Simulation summary

## aqueous 1:1 reaction of [Y(H2O)8]³⁺ with the C6H4O2²⁻ anion yielding [Y(C6H4O2)(H2O)7]⁺ plus H2O, ligand, in any protonation state: catecholate
ωB97M-V/C-PCM//B3LYP-D4 with no outer waters results
remark: the same calculation in ωB97M-V/SMD missed its lab check
log₁₀ K_bind (25 °C): 40.3

## the aqueous equilibrium [La(H2O)9]³⁺ + F⁻ ⇌ [LaF(H2O)8]²⁺ + H2O
ωB97M-V/SMD//B3LYP-D4 with 12 explicit outer waters results
remark: this method missed its lab check; the method's mean absolute error on like measurements is 1.8 log units
log₁₀ K_bind (25 °C): 2.8
standard reaction Gibbs energy at 25 °C: -16.2 kJ/mol

## aqueous equilibrium [In(SO4)(H2O)5]⁺ + SO4²⁻ ⇌ [In(SO4)2(H2O)4]⁻ + H2O, ligand, in any protonation state: sulfate
r2SCAN-D4/SMD//B3LYP-D4 with no outer waters results
remark: the same calculation in ωB97M-V/SMD missed its lab check; the method's mean absolute error on like measurements is 8.8 log units
log₁₀ K_bind (25 °C): 14.4

## aqueous equilibrium [In(H2O)6]³⁺ + C2H4O7P2⁴⁻ ⇌ [In(C2H5O7P2)(OH)(H2O)3]⁻ + 2 H2O, ligand, in any protonation state: 1-hydroxyethane-1,1-diphosphonate
PBE0-D3(BJ)/SMD//B3LYP-D4 with 12 explicit outer waters results
remark: the same calculation in ωB97M-V/SMD missed its lab check; the method's mean absolute error on like measurements is 2.2 log units
log₁₀ K_bind (25 °C): 21.4

## the aqueous equilibrium [Ru(H2O)6]³⁺ + C10H8N2 ⇌ [Ru(C10H8N2)(H2O)4]³⁺ + 2 H2O, ligand, in any protonation state: 2,2′-bipyridine
ωB97M-V/C-PCM//B3LYP-D4 with no outer waters results
remark: the same calculation in ωB97M-V/SMD missed its lab check
log₁₀ K_bind (25 °C): 30.5

## reaction [Cu(H2O)4]⁺ + C7H5N2⁻ ⇌ [Cu(C7H6N2)(OH)] + 3 H2O in aqueous solution, ligand, in any protonation state: benzimidazole
PBE0-D3(BJ)/SMD//B3LYP-D4 with no outer waters results
remark: the same calculation in ωB97M-V/SMD missed its lab check; the method's mean absolute error on like measurements is 8.8 log units
log₁₀ K_bind (25 °C): 18.0

## aqueous equilibrium [Cu(H2O)6]²⁺ + C10H12N2O8⁴⁻ ⇌ [Cu(C10H12N2O8)]²⁻ + 6 H2O, ligand, in any protonation state: ethylenediaminetetraacetate
PBE0-D3(BJ)/SMD//B3LYP-D4 with no outer waters results
remark: the same calculation in ωB97M-V/SMD missed its lab check; the method's mean absolute error on like measurements is 8.8 log units
log₁₀ K_bind (25 °C): 50.2

## the aqueous equilibrium [GeCl4] + Cl⁻ + H2O ⇌ [GeCl5(H2O)]⁻
DLPNO-CCSD(T)/CBS//B3LYP-D4 plus ωB97M-V/SMD solvation with no outer waters results
remark: the same calculation in ωB97M-V/SMD missed its lab check; the method's mean absolute error on like measurements is 9.5 log units
log₁₀ K_bind (25 °C): -2.5

## ligand substitution [Pt(H2O)4]²⁺ + C3H3N2⁻ ⇄ [Pt(C3H4N2)(OH)(H2O)2]⁺ + H2O in aqueous medium, ligand, in any protonation state: imidazole
DLPNO-CCSD(T)/CBS//B3LYP-D4 plus ωB97M-V/SMD solvation with no outer waters results
remark: the same calculation in ωB97M-V/SMD missed its lab check; the method's mean absolute error on like measurements is 9.5 log units
log₁₀ K_bind (25 °C): 35.9

## CH3O3S⁻ binding to [Ga(H2O)6]³⁺ in water (giving [Ga(CH3O3S)(H2O)5]²⁺ + H2O), ligand, in any protonation state: methanesulfonate
r2SCAN-D4/SMD//B3LYP-D4 with 12 explicit outer waters results
remark: the same calculation in ωB97M-V/SMD missed its lab check; the method's mean absolute error on like measurements is 1.9 log units
log₁₀ K_bind (25 °C): 0.9

## the aqueous equilibrium [AuI2]⁻ + I⁻ ⇌ [AuI3]²⁻
DLPNO-CCSD(T)/CBS//B3LYP-D4 plus ωB97M-V/SMD solvation with no outer waters results
remark: the same calculation in ωB97M-V/SMD missed its lab check; the method's mean absolute error on like measurements is 9.5 log units
log₁₀ K_bind (25 °C): -6.9

## formation of [ZnF3(H2O)2]⁻ from [ZnF2(H2O)4] and F⁻ in aqueous solution with release of 2 H2O
PBE0-D3(BJ)/SMD//B3LYP-D4 with no outer waters results
remark: the same calculation in ωB97M-V/SMD missed its lab check; the method's mean absolute error on like measurements is 8.8 log units
log₁₀ K_bind (25 °C): 12.3

## the aqueous equilibrium [Mo(H2O)6]³⁺ + Cl⁻ ⇌ [MoCl(H2O)5]²⁺ + H2O
PBE0-D3(BJ)/SMD//B3LYP-D4 with no outer waters results
remark: the same calculation in ωB97M-V/SMD missed its lab check; the method's mean absolute error on like measurements is 8.8 log units
log₁₀ K_bind (25 °C): 12.7

## aqueous complex formation ([Ni(H2O)6]^2+ + C2H8N2 = [Ni(C2H8N2)(H2O)4]^2+ + 2 H2O), ligand, in any protonation state: ethylenediamine
LC-ωPBE-D3(BJ)/SMD//B3LYP-D4 with no outer waters results
remark: the same calculation in ωB97M-V/SMD missed its lab check; the method's mean absolute error on like measurements is 8.8 log units
log₁₀ K_bind (25 °C): 16.8

## aqueous equilibrium [Co(H2O)6]³⁺ + C2H4O7P2⁴⁻ ⇌ [Co(C2H4O7P2)(H2O)3]⁻ + 3 H2O, ligand, in any protonation state: 1-hydroxyethane-1,1-diphosphonate
ωB97M-V/SMD//B3LYP-D4 with no outer waters results
remark: this method missed its lab check; the method's mean absolute error on like measurements is 8.1 log units; a ligand is largely a radical, so the oxidation state is only formal
log₁₀ K_bind (25 °C): 60.1
standard reaction Gibbs energy at 25 °C: -342.8 kJ/mol

## displacement of H2O from [In(H2O)6]³⁺ by CH4N2O to form [In(CH4N2O)(H2O)5]³⁺ in aqueous solution, ligand, in any protonation state: urea
r2SCAN-D4/SMD//B3LYP-D4 with 12 explicit outer waters results
remark: the same calculation in ωB97M-V/SMD missed its lab check; the method's mean absolute error on like measurements is 1.9 log units
log₁₀ K_bind (25 °C): 0.3

## aqueous-phase ligand substitution [Pb(H2O)6]²⁺ + C3H3N2⁻ → [Pb(C3H4N2)(OH)(H2O)2]⁺ + 3 H2O, ligand, in any protonation state: imidazole
ωB97M-V/SMD//B3LYP-D4 with no outer waters results
remark: this method missed its lab check; the method's mean absolute error on like measurements is 8.1 log units
log₁₀ K_bind (25 °C): 14.0
standard reaction Gibbs energy at 25 °C: -80.1 kJ/mol

## HO2⁻ binding to [Cr(H2O)6]³⁺ in water (giving [Cr(HO2)(H2O)5]²⁺ + H2O), ligand, in any protonation state: peroxide
LC-ωPBE-D3(BJ)/SMD//B3LYP-D4 with no outer waters results
remark: the same calculation in ωB97M-V/SMD missed its lab check; the method's mean absolute error on like measurements is 8.8 log units
log₁₀ K_bind (25 °C): 22.8

## the aqueous equilibrium [CoF2(H2O)4]⁺ + F⁻ ⇌ [CoF3(H2O)3] + H2O
r2SCAN-D4/SMD//B3LYP-D4 with 12 explicit outer waters results
remark: the same calculation in ωB97M-V/SMD missed its lab check; the method's mean absolute error on like measurements is 1.9 log units
log₁₀ K_bind (25 °C): 2.0

## aqueous equilibrium [Au(H2O)2]⁺ + SO3²⁻ ⇌ [Au(SO3)(H2O)]⁻ + H2O, ligand, in any protonation state: sulfite
ωB97M-V/SMD//B3LYP-D4 with 12 explicit outer waters results
remark: this method missed its lab check; the method's mean absolute error on like measurements is 1.8 log units
log₁₀ K_bind (25 °C): 17.0
standard reaction Gibbs energy at 25 °C: -97.1 kJ/mol

## C5H8NO2⁻ binding to [Al(H2O)6]³⁺ in water (giving [Al(C5H9NO2)(OH)(H2O)4]²⁺ + H2O), ligand, in any protonation state: L-prolinate
ωB97M-V/SMD//B3LYP-D4 with 12 explicit outer waters plus a DLPNO-CCSD(T) correction found without them results
remark: the same calculation in ωB97M-V/SMD missed its lab check; the method's mean absolute error on like measurements is 2.3 log units
log₁₀ K_bind (25 °C): 8.3

## Ag(H2O)5+ + C3H4N2 = Ag(C3H4N2)(H2O)2+ + 3 H2O (in water), ligand, in any protonation state: imidazole
ωB97M-V/SMD//B3LYP-D4 with no outer waters results
remark: this method missed its lab check; the method's mean absolute error on like measurements is 8.1 log units; a structure keeps a stray imaginary mode
log₁₀ K_bind (25 °C): 5.5
standard reaction Gibbs energy at 25 °C: -31.3 kJ/mol

## ligand substitution in water ([In(C2O4)(H2O)4]⁺ + C2O4²⁻ ⇄ [In(C2O4)2(H2O)2]⁻ + 2 H2O), ligand, in any protonation state: oxalate
ωB97M-V/SMD//B3LYP-D4 with no outer waters results
remark: this method missed its lab check; the method's mean absolute error on like measurements is 8.1 log units
log₁₀ K_bind (25 °C): 17.5
standard reaction Gibbs energy at 25 °C: -100.0 kJ/mol

## reaction [SnCl3(H2O)3]⁺ + Cl⁻ ⇌ [SnCl4(H2O)2] + H2O in aqueous solution
LC-ωPBE-D3(BJ)/SMD//B3LYP-D4 with no outer waters results
remark: the same calculation in ωB97M-V/SMD missed its lab check; the method's mean absolute error on like measurements is 8.8 log units
log₁₀ K_bind (25 °C): 13.6